{"formula": "monoclinic Ba7In2Se6F8", "sg": "C2/m", "xc": "r²SCAN", "formation energy [eV per atom]": -2.99}